[r²SCAN] Ti5Cu6Al in Immm: volume = 14 Å^3/atom
[r²SCAN] Sn3P4 in P-43m, +1.6% biaxial strain in the (111) plane, other dimensions held (remark: doubtful): hole effective mass mh* harmonically averaged over directions = 0.344 mₑ